First-principles data

[PBE0-D3(BJ)//ωB97X-D3(BJ)] gas-phase electron-impact dissociative ionization RhH(CO)3 + e⁻ → CO⁺ + RhH(CO)2 + 2e⁻ (remark: not checked against measurements): thermochemical onset at 0 K = 15.56 eV
[r²SCAN-D4//ωB97X-D3(BJ)] the gas-phase abstraction Ni(acac)2 + H → Ni(CH3C(O)CHC(CH2)O)(acac) + H2, acac: acetylacetonate (remark: the same calculation in ωB97M-V missed its lab check on transition metals' reaction enthalpies; a ground state's spin is unsure): 298 K reaction enthalpy = -59.3 kJ/mol
[GGA-PBEsol] the bcc W(110) / 3.5 B atoms per nm² / bcc W(110) junction, listed from the bottom up, close-packed rows parallel (remark: the same calculation in r2SCAN missed its lab check; an idealized interface): work of separation at the weakest cut = 6.52 J m-2
[HSE] tetragonal Ba1 Ni1 Sn3 (I4mm), at the r2SCAN equilibrium geometry: resistivity–mean free path product for transport along a, constant-λ approximation = 17.3 ×10⁻¹⁶ Ω m², product of bulk resistivity and electron mean free path for current along c, with constant mean free path = 26.3 ×10⁻¹⁶ Ω m², resistivity scaling figure of merit ρλ (constant-λ approximation, from orientation-averaged σ) = 19.5 ×10⁻¹⁶ Ω m²
[r²SCAN-D4//ωB97X-D3(BJ)] electron-impact ion-pair formation from gas-phase Ni(CO)3 producing Ni(CO)2⁻ and CO⁺ (remark: not checked against measurements; the double hybrid and the other functionals disagree): thermochemical onset at 0 K = 14.76 eV
[PBE0-D3(BJ)] gas-phase reaction Rh(hfac)(chd) → Rh(chd) + hfac, chd: 1,3-cyclohexadiene, hfac: hexafluoroacetylacetonato (remark: not checked against measurements; a structure keeps a stray imaginary mode): enthalpy of bond dissociation at 298 K = 476.6 kJ/mol, reaction entropy at 298 K and 1 bar = 232 J/(mol K)
[r²SCAN] m-HfO2, arsenic at the oxygen position (As_O), lowest-energy configuration for each charge state (remark: not checked against measurements): minimum eigenvalue of the elastic dipole tensor P(q = +1), electron chemical potential at the VBM (positive for a defect that expands the host) = 5.9 eV, intermediate principal value of the elastic dipole tensor (positive = expansive) for charge state +1, Fermi level at the VBM = 14.3 eV, most positive principal value of the elastic dipole tensor for charge state +1, Fermi level pinned at the VBM (positive for an expansive defect) = 22.5 eV
[r²SCAN] Ba atom inserted into amorphous Si3N4, q = 0, mean over supercells (remark: not checked against measurements; a learned potential made the glass; the guest binds to a flaw of the glass in some cells; a lower path may be missing): effective migration barrier over 10 Å, measured from the lowest site = 8.09 eV
[DD-PBE0] oxygen vacancy in 1:1:2 amorphous In-Ga-Zn oxide (In:Ga:Zn cation ratio), model 5 (162 atoms/cell), Fermi level at EC, reservoir ½O2 (remark: a learned potential made the glass; not checked against measurements): E_form,min + E_mig (long-range), charge +2 = 5.03 eV
[HSE] fluorine substituting for oxygen in amorphous indium gallium zinc oxide (In:Ga:Zn = 2:2:1), O site, d(In–O) = 2.05, 2.07, 2.14 Å in the defect-free cell, EF = E_CBM, chemical potentials from ½F2 and ½O2 (remark: a learned potential made the glass; not checked against measurements; one site in one model): ΔEf (charge +1) = -1.03 eV
[CCSD(T)//ωB97X-D3(BJ)] the gas-phase dissociative ionization e⁻ + nBu → 1-C4H8⁺ + H + 2 e⁻, parent molecule: butyl radical (remark: not checked against measurements): thermochemical onset at 0 K = 10.94 eV
[ωB97M-V//ωB97X-D3(BJ)] gas-phase dissociation V(NMe2)3 → V(NMe2)2 + NMe2 (remark: not checked against measurements): bond dissociation energy D_0 = 3.04 eV
[r²SCAN+rVV10] polar orthorhombic (Pca21) ZrO2 with Ca on 3.12% of the cation sites and compensating vacancies on 1.56% of the O sites, clamped to the polar phase's (001) plane at 0% biaxial strain, in its own lowest orientation, one quasi-random Zr31CaO63 cell: mean Ca charge state from Bader partitioning, positive for electron loss = 1.58 e, mean Zr charge state from Bader partitioning, positive for electron loss = 2.69 e, mean O charge state from Bader partitioning, positive for electron loss = -1.35 e
[r²SCAN+rVV10] Si(100)-(2×1)-H phase with all dimers doubly occupied as H–Si–Si–H, band of the bend of SiH bonded to Ru and three Si (the higher in wavenumber of 2 such; one mode per cell) at the reacting site after the step Si-H* + RuCp2 → Si-Ru(C5H5)* + CpH, 1.2 nm² surface cell (remark: the product may have lower forms): harm. freq. = 762 cm⁻¹, harmonic wavenumber with deuterium substituted for hydrogen = 549 cm⁻¹
[CCSD(T)//ωB97X-D3(BJ)] the gas-phase dissociation SnCl2(OMe) → SnCl2 + OCH3 (remark: not checked against measurements): bond dissociation energy D_0 = 1.35 eV
[r²SCAN] indium gallium oxide (amorphous, 1 In per 5 Ga), Ga atom (bonded to 5 O; 3.88 Å from the defect) at an O vacancy holding one H (charge +1; as H on metal; the missing O was bonded to 3 Ga; nearest metals Ga at 2.0 Å, Ga at 2.2 Å, Ga at 2.7 Å, Ga at 3.0 Å and Ga at 3.3 Å) (remark: not checked against measurements; a learned potential made the glass; includes a lasting rearrangement of the glass; without the cell's charged background, about 0.2 eV higher per unit of positive charge; with the core hole its sign may differ): initial-state contribution to the Ga 1s binding energy shift from the average over Ga atoms in the defect-free film = 0.73 eV, Ga 1s binding energy shift in the initial-state approximation, relative to the same atom without the defect = 0.55 eV
[r²SCAN] AlN (P63mc), wurtzite structure, under a constant hydrostatic pressure of 8 GPa, in tension along [0001], other stresses relaxed, stress and strain counted from the hydrostatic state: ε_trans (⊥ load, ⊥ [2-1-10]) at ε_axial = +15% = -1.7 %, ε_trans (⊥ load, ⊥ [2-1-10]) at ε_axial = +17.5% = -1.7 %, ε_trans (⊥ load, ⊥ [2-1-10]) at ε_axial = +20% = -1.6 %, ε_trans (⊥ load, ⊥ [2-1-10]) at ε_axial = +22.5% = -1.4 %
[r²SCAN+rVV10] a-Si3N4 with 4.3 NH2/nm² and 4.3 NH/nm², reaction C6H5S* + H* → PhSH at a full inhibitor layer of benzenethiol (bound by PhSH + NH2* → C6H5S* + NH3; 3.4 per nm²), surface cell area 1.16 nm² (remark: this method missed its lab check on layers' densities and losses; from a constrained structure, not a true saddle; its edge-sharing tetrahedra may be unusually reactive; one patch of a glass that a learned potential made; the slab has a lower form): Ea = 2.90 eV
[r²SCAN] orthorhombic Si2 Zr1 (Cmcm), Zr_Si-V_Si pair (remark: not checked against measurements): pair binding energy (Si vacancy and Zr on Si's site, energy released on pairing) = 0.80 eV
[ωB97M-V//PBE0-D3(BJ)] gas-phase reaction GeH3(NiPr2) → GeH2 + HNiPr2 (remark: not checked against measurements): ΔH_298K for the reaction = 129.4 kJ/mol, ΔG (298 K, 1 bar) = 81 kJ/mol, ΔG (500 K, 1 bar) = 47 kJ/mol, ΔG (700 K, 1 bar) = 14 kJ/mol
[HSE06 on r²SCAN geometries] amorphous form of Ga2O3, Ga atom (bonded to 4 O and 1 H; to 5 O without the defect; 1.73 Å from the defect) at an O vacancy holding one H (charge +1; as H on metal; the missing O was bonded to 3 Ga; nearest metals Ga at 1.7 Å, Ga at 1.8 Å, Ga at 2.4 Å, Ga at 3.0 Å and Ga at 3.1 Å) (remark: such values missed their lab check; a learned potential made the glass; includes a lasting rearrangement of the glass): nuclear quadrupole coupling constant C_Q of ⁷¹Ga = 21.4 MHz
[rev-vdW-DF2] Bi_S in free-standing monolayer 2H-WS2 (remark: not checked against measurements): neutral defect formation energy (solid bismuth and α-sulfur references) = 2.91 eV
[r²SCAN ΔSCF on r²SCAN+rVV10 geometries] bare CoSi2(111) slab whose topmost trilayer is Si–Co–Si, C atom (bonded to 3 H and C) of intact adsorbed EtCOOH, adsorbed at a surface density of 0.91 × 10¹⁴ per cm² (remark: not checked against measurements; at best metastable, as a reacted form is lower): initial-state part of the C 1s shift (relative to C bonded to 3 H and C in gaseous EtCOOH, after adding the adsorbate-free surface's work function) = 1.46 eV
[rev-vdW-DF2] SiH2Cl2 adspecies on the Si termination of tetragonal WSi2(112): d(Cl–Si) in the adsorbate = 2.06 angstrom, d(Si–H) in the adsorbate = 1.48 angstrom